crystal & system & functional & remark & calculated mean energy of the lowest I p level in the gap (above the valence band edge) [eV] & calculated bottom of the lowest I p level in the gap (above the valence band edge) [eV] & calculated top of the lowest I p level in the gap (above the valence band edge) [eV] & filling of the lowest I p level in the gap [%] & share on I of the lowest I p level in the gap [%] \\
\hline
heavily iodine-doped In$_2$O$_3$ (Ia-3) with 4.17% oxygen-site substitution (1.9×10²¹ cm⁻³) & periodic array of neutral dopants, at the undoped r2SCAN lattice, no spin-orbit coupling & HSE06 on r2SCAN geometries & not checked against measurements & 0.31 & 0.26 & 0.35 & 100 & 28 \\